{"formula": "ZrPd12Bi3", "sg": "P4/mmm", "case": "neutral Pd vacancy (site 1 of 5), 32-atom cell, from the pure elements", "xc": "SevenNet-0 (machine-learned potential)", "defect formation energy [eV]": 1.6}
{"formula": "Ge6SSe2Te3", "sg": "P1", "case": "neutral Se-on-Ge antisite (next to 1 S, 4 Se and 1 Te), 24-atom cell, from the pure elements", "xc": "HSE06", "remark": "doubtful: it includes the strain energy of another functional's geometry", "defect formation energy [eV]": 1.6}
{"formula": "TiAlNb2C4", "sg": "P-1", "case": "neutral Al-on-Nb antisite, 32-atom cell, from the pure elements", "xc": "TM", "remark": "doubtful: it includes the strain energy of another functional's geometry", "defect formation energy [eV]": 2.5}
{"formula": "hexagonal Au7Al3", "sg": "No. 186", "case": "neutral Al-on-Au antisite (12-fold site), Al-rich limit, 40-atom supercell", "xc": "HSE06", "remark": "doubtful: it includes the strain energy of another functional's geometry", "defect formation energy [eV]": -0.2}
{"formula": "hexagonal Co5Ni", "sg": "No. 189", "case": "neutral Co vacancy (next to 10 Co and 2 Ni), Ni-rich limit, 36-atom supercell", "xc": "MACE-MPA-0 (machine-learned potential)", "defect formation energy [eV]": 1.7}
{"formula": "La2Zn2In", "sg": "P4/mbm", "case": "neutral In vacancy, 30-atom cell, from the pure elements", "xc": "HSE06", "remark": "doubtful: it includes the strain energy of another functional's geometry", "defect formation energy [eV]": 2.3}
{"formula": "tetragonal Zr2RhNiCu2In2", "sg": "No. 115", "case": "neutral In-on-Ni antisite, 32-atom supercell, referenced to the pure elements", "xc": "r2SCAN", "defect formation energy [eV]": 1.2}
{"formula": "orthorhombic Sc2IrPtIn4", "sg": "No. 38", "case": "neutral Sc vacancy (next to 2 Pt), 24-atom supercell, referenced to the pure elements", "xc": "vdW-DF-cx", "remark": "doubtful: it includes the strain energy of another functional's geometry", "defect formation energy [eV]": 2.6}
{"formula": "monoclinic ordered Mg2.5Zn0.5In", "sg": "No. 12", "case": "neutral Zn-on-Mg antisite (next to 8 Mg and 4 Zn), 32-atom supercell, referenced to the pure elements", "xc": "r2SCAN", "defect formation energy [eV]": -0.1}
{"formula": "orthorhombic SnGe5", "sg": "No. 25", "case": "neutral Ge-on-Sn antisite, Sn-rich limit, 24-atom supercell", "xc": "PBEsol", "defect formation energy [eV]": -0.1}
{"formula": "NbW3S6Se2", "sg": "P-6m2", "case": "neutral Se-on-W antisite (site 2 of 2), 36-atom cell, from the pure elements", "xc": "PET-OMAD-S (machine-learned potential)", "remark": "doubtful: it includes the strain energy of another functional's geometry", "defect formation energy [eV]": 5.1}
{"formula": "monoclinic Zr3Ta5C8", "sg": "No. 12", "case": "neutral Zr vacancy (site 2 of 2), 48-atom supercell, referenced to the pure elements", "xc": "r2SCAN", "defect formation energy [eV]": 6.2}